DFT results

Within DFT-HSE06, a P-site vacancy close to the HfO₂/InP(001) interface (In-terminated substrate) (4.9 Å into the InP from interface 2, the lower cation-terminated (001) face of InP against HfO2, at a site bonded to 4 In) (remark: one site in one model; a metastable level; this method missed its lab check) is found to have a (0/-1) charge transition level above the a-HfO₂ VBM of 2.25 eV and an EC − Et (0/-1, a-HfO₂) of 3.31 eV.
Within DFT-HSE06, V_O–Cl complex near the a-HfO₂/a-SiO₂ interface (a-HfO₂ side of interface 1, d = 2.7 Å) (remark: one site in one model; this method missed its lab check) is found to have a (+1/0) charge transition level above the a-HfO₂ VBM of 4.49 eV.
O-vacancy defect near the interface of an amorphous HfO₂ film on amorphous Al₂O₃ (a-Al₂O₃ side of interface 1, d = 0.1 Å) was studied in HISS (remark: one site in one model; a metastable level in HSE06; a nearby site is lower; a lower state of another sort isn't counted; the same calculation in HSE06 missed its lab check), where its (+1/0) charge transition level above the a-HfO₂ VBM equals 4.62 eV.